DFT-PBEsol gives a Cd atom occupying a Fe lattice site in La₂FeAlO₆ (No. 12) (sublattice concentration 1/4) (remark: not the ground state) a calculated energy separation between the highest filled and lowest empty states of 0.000 eV.
PBE0-1/3+SOC gives kesterite Cu₂ZnGeTe₄ a calculated energy separation between the highest filled and lowest empty states of 1.640 eV.